First-principles data

* NH4Rb4Mn2Cl9 (I-4m2): r2SCAN+rVV10 (remark: or more) m*e along the heaviest axis 50 mₑ, hole effective mass in the heaviest direction 50 mₑ
* Sr6Ge2V3O16 (I4/mmm): r²SCAN (remark: the magnetic order is undecided) maximum local magnetic moment 0.85 Bohr magnetons, μ0M 0.11 T, spin polarization ratio at the Fermi energy (absolute value) 98 %, lowest energy among non-FM spin configurations, referenced to FM 0.0 meV per magnetic atom